Simulation summary

Compound; System; Theory; Remark; Result
amorphous HfO2 with 6.7 OH per nm²; "reaction Hf(NMe2)4 → HfC8H24N4(H)* (in which the surface's O-H bond parts, with what it took from the surface in brackets; Hf(NMe2)4 = tetrakis(dimethylamido)hafnium) at a full inhibitor layer of p-toluidine (bound by toluidine + OH* → C7H8N* + H2O; 4.2 per nm²), 1.19 nm² cell"; optB88-vdW//r²SCAN+rVV10; "not checked against measurements; a higher saddle may lie on the way; one patch of a glass that a learned potential made"; "ΔETS (vs. separated reactants) 2.14 eV; surface reaction barrier starting from the adsorbed state 3.06 eV"
clean ruthenium (0001) surface; "bis(ethylcyclopentadienyl)ruthenium adsorbed on a full inhibitor layer of benzenethiol (bound by PhSH → C6H5S* + ½ H2; 1.9 per nm²), 1.57 nm² cell, gas at 10 Pa"; transition-state theory on rev-vdW-DF2//r²SCAN+rVV10; "not checked against measurements; with estimated vibrations"; log10 θeq of the intact molecule at 250 °C, neglecting reactions -8.6
α-cristobalite SiO₂(101) with a surface Si-H density of 4.9 nm⁻²; Mo(CO)6 adsorbed, 1.63 nm² cell, gas at 10 Pa; transition-state theory on r²SCAN+rVV10; not checked against measurements; log10 θeq of the intact molecule at 250 °C, neglecting reactions -9.5
bare TiN(100) surface; "Mo(CO)6 adsorbed on a full inhibitor layer of butylamine (bound by BuNH2 → C4H10N* + ½ H2; 5.6 per nm²), 1.78 nm² cell, gas at 10 Pa"; transition-state theory on r²SCAN+rVV10; "not checked against measurements; its electronic state is in doubt; with estimated vibrations"; log10 θeq of the intact molecule at 250 °C, neglecting reactions -10.3
clean tungsten (110) surface; "reaction Al(iBu)3 → Al(iBu)2* + iBu* (Al(iBu)3 = triisobutylaluminium) at a full inhibitor layer of butanethiol (bound by BuSH → C4H9S* + ½ H2; 6.1 per nm²), 1.48 nm² cell, gas at 10 Pa"; transition-state theory on r²SCAN+rVV10; "not checked against measurements; from a constrained structure, not a true saddle; with estimated vibrations"; "log10 of the frequency factor for reaction of the adsorbed molecule in s⁻¹ at 250 °C 11.8; log10 k_fwd (k_fwd in s⁻¹, adsorbed reactant) at 250 °C -95.5"